## Sn3GeO8 in P-4m2, no. 115, +2% biaxial strain in the (110) plane, other dimensions held
G0W0+BSE results
refractive index at 589 nm including excitonic effects: 2.036

## ZnMg3O4 in Pmmm, no. 47, at 8 GPa
HSE06+BSE results
refractive index at 589 nm including excitonic effects: 1.889